Calculated properties

| crystal | system | method | m(SiCl<sub>3</sub>) within the atomic spheres at t = 22.79 fs [μ_B] | m(SiCl<sub>3</sub>) within the atomic spheres at t = 49.19 fs [μ_B] | m(SiCl<sub>3</sub>) within the atomic spheres at t = 82.19 fs [μ_B] | m(SiCl<sub>3</sub>) within the atomic spheres at t = 137.19 fs [μ_B] |
|---|---|---|---|---|---|---|
| Si(111), with one H on each top Si atom, then modified (added HCl: 3.5 per nm²) | recoil ejection of SiCl3 from the surface, kick along the outward normal to the group SiCl3 as a whole, which has 1 Si-Si bond to the surface and whose Si lies 1.10 Å below the highest atom, 1.15 nm² cell at 0 K, one trajectory after a recoil of 3.779 eV | r2SCAN molecular dynamics | 0.00 | 0.00 | 0.00 | 0.00 |